{"formula": "AlCu", "sg": "P3m1", "xc": "GGA-PBEsol", "average DOS within approximately ±0.2 eV of the Fermi level [states/eV per atom]": 0.309, "⟨vF⟩ [10⁵ m/s]": 7.319, "Drude ħω_p (rms average over x, y and z) [eV]": 6.960, "basal-plane Drude plasma energy ħω_p [eV]": 6.904, "intraband plasma energy for polarisation parallel to the c axis [eV]": 7.071, "mean ρ0 × λ over crystal directions [10⁻¹⁶ Ω m²]": 10.02}
{"formula": "rock-salt TiN", "sg": "Fm-3m", "xc": "r2SCAN+rVV10", "average DOS within approximately ±0.2 eV of the Fermi level [states/eV per atom]": 0.403, "⟨vF⟩ [10⁵ m/s]": 7.331, "Voigt–Reuss–Hill shear modulus [GPa]": 207.7, "VRH-averaged elastic modulus E [GPa]": 506.9, "elastic stiffness c11 [GPa]": 638.9, "elastic stiffness c12 [GPa]": 133.9, "experiment": "shear modulus = 173 GPa (Brillouin scattering), Young's modulus = 450 GPa (298 K), C11 = 631 GPa (cubic), C12 = 165 GPa (cubic)"}
{"formula": "Al2GaMn2Ge", "sg": "P4mm", "case": "+1.6% (001) biaxial strain", "xc": "LDA", "average DOS within approximately ±0.2 eV of the Fermi level [states/eV per atom]": 0.426, "near-EF spin polarization [%]": -12.68, "maximum local spin moment [Bohr magnetons]": 2.251}
{"formula": "Ti2Co3PtSi2", "sg": "Pm", "xc": "GGA-PBEsol", "average DOS within approximately ±0.2 eV of the Fermi level [states/eV per atom]": 0.787}